Calculations on Mo7Mn (Im-3m) with a learned potential yield an energy of the lowest competing structure from a structure search relative to this crystal (both relaxed with an MLIP only) of -16 meV per atom.